Calculated properties

[r2SCAN+rVV10+SOC] MoB (I41/amd), -0.8% biaxial strain in the (100) plane: average DOS within approximately ±0.2 eV of the Fermi level = 0.315 states/eV per atom, energy relative to the unstrained structure = 2.708 meV atom⁻¹, ⟨σ_∥⟩ (tension positive) = -5.326 GPa
[r2SCAN] Co₃Si (P6₃/mmc, No. 194), (101̄0) biaxial strain, ε = +3%: average DOS within approximately ±0.2 eV of the Fermi level = 0.979 states/eV per atom, energy relative to the unstrained structure = 28.60 meV atom⁻¹, ⟨σ_∥⟩ (tension positive) = 14.18 GPa
[r2SCAN] Ti₂InN (R3m, No. 160): average DOS within approximately ±0.2 eV of the Fermi level = 0.554 states/eV per atom, avg. Fermi velocity v_F = 2.866 10⁵ m/s, Drude plasma energy ħω_p averaged over directions = 3.380 eV, free-carrier plasma energy in the ab plane = 3.736 eV, unscreened plasma frequency along c = 2.523 eV, directionally averaged resistivity–mean free path product = 16.19 10⁻¹⁶ Ω m²
[HISS] NbPd (Pmma, No. 51), using the VPd cell parameters: average DOS within approximately ±0.2 eV of the Fermi level = 0.544 states/eV per atom, avg. Fermi velocity v_F = 5.613 10⁵ m/s
[HSE06] Nb₂MoAu₂ (I4/mmm, No. 139): average DOS within approximately ±0.2 eV of the Fermi level = 0.422 states/eV per atom
[HSE06+D3(BJ)] BiSbAs2 (R3m), -1% uniaxial strain along [1-100]: average DOS within approximately ±0.2 eV of the Fermi level = 0.148 states/eV per atom, energy relative to the unstrained structure = 0.738 meV atom⁻¹, tension-positive uniaxial stress = -0.882 GPa
[HSE06] ScHfSn (P4/nmm, No. 129): average DOS within approximately ±0.2 eV of the Fermi level = 0.406 states/eV per atom, shear modulus (VRH average) = 40.44 GPa, Young's modulus (Voigt–Reuss–Hill average) = 105.3 GPa, C11 = 123.8 GPa, C12 = 89.16 GPa, C13 = 45.96 GPa
[PBEsol] MgAu₂ZnIn (P3m1, No. 156): average DOS within approximately ±0.2 eV of the Fermi level = 0.257 states/eV per atom
[HSE06] Ag₂IrCuAl₂ (F222, No. 22): average DOS within approximately ±0.2 eV of the Fermi level = 0.065 states/eV per atom
[r2SCAN+rVV10+SOC] Sn₂TiTe₆ (P3̄m1, No. 164): average DOS within approximately ±0.2 eV of the Fermi level = 0.389 states/eV per atom
[HSE06] L10 NiFe, (110) biaxial strain, ε_∥ = +1.5%, ε_⊥ = 0 (remark: doubtful: it relaxed to a cell whose proportions differ from the given one's by over 8%): average DOS within approximately ±0.2 eV of the Fermi level = 0.276 states/eV per atom, spin polarization around the Fermi energy = -21.33 %, maximum atom-resolved spin moment = 3.442 Bohr magnetons, energy relative to the unstrained structure = 6.219 meV atom⁻¹, ⟨σ_∥⟩ (tension positive) = 5.255 GPa; vs measured: unstrained Fe0.5Ni0.5 (alloy, Fm-3m): ordered moment = 2.54 μB (single crystal, for Fe, 300 K, disordered, neutron scattering)
[PBEsol] Ta₂Nb₂Ru (I4/mmm, No. 139): average DOS within approximately ±0.2 eV of the Fermi level = 0.617 states/eV per atom, shear modulus (VRH average) = 81.77 GPa, Young's modulus (Voigt–Reuss–Hill average) = 218.8 GPa, C11 = 344.3 GPa, C12 = 185.8 GPa, C13 = 152.2 GPa
[LDA] Sn2GeSi (P3m1): average DOS within approximately ±0.2 eV of the Fermi level = 0.250 states/eV per atom, avg. Fermi velocity v_F = 4.462 10⁵ m/s
[LDA] HfPt₅ (Cmmm, No. 65): average DOS within approximately ±0.2 eV of the Fermi level = 0.744 states/eV per atom
[LDA] YZrPt (P4/nmm): average DOS within approximately ±0.2 eV of the Fermi level = 0.885 states/eV per atom
[r2SCAN] WMo₃C₄ (P6̄m2, No. 187): average DOS within approximately ±0.2 eV of the Fermi level = 0.196 states/eV per atom